Crystal	Case	Theory	Remark	Result
gas-phase dissociative ionization e⁻ + GeMe(vinyl) → GeMe⁺ + C2H3 + 2 e⁻	-	CCSD(T)//ωB97X-D3(BJ)	not checked against measurements	thermochemical onset at 0 K 10.22 eV
Si(100)-(2×1) with one Si–OH and one Si–H per dimer and all Si–OH sites along the same edge of the row	inhibitor layer of butanethiol (bound by BuSH + OH* → C4H9S* + H2O), 1.18 nm² supercell, coverage of 0.8 molecules/nm²	r2SCAN+rVV10	this layer may not form	surface coverage θ from the molecules' van der Waals radii 0.28; largest pinhole diameter 8.6 Å; average layer height above the surface, taken at the molecules' uppermost atoms 3.8 Å